La₂Rh₄ZnGa₃ (P4̄m2), substitutional Al impurity at the Zn site (Al_Zn), 1 in 4
functional: HSE06 hybrid DFT
remark: doubtful: it includes the strain energy of another functional's geometry
substitution energy: -0.83 eV

RuRhZnSn (F4̄3m), substitutional Al impurity at the Zn site (Al_Zn), 1 in 8
functional: r2SCAN meta-GGA
substitution energy: -1.22 eV